Computed values

1. c-Si, substitutional Sb impurity next to interstitial C, charge +2, spin 1/2, about Cs symmetry, nucleus: Si with 1 C at 1.82 Å, 2 Si at 2.33 Å and 1 Sb at 2.68 Å, 1.82 Å from the atom with the most spin: HSE06 net spin on the atom (in its Voronoi cell) 0.012 electrons, net s spin on the atom (in its PAW sphere) -0.004 electrons, net p spin on the atom (in its PAW sphere) -0.010 electrons, net d spin on the atom (in its PAW sphere) 0.013 electrons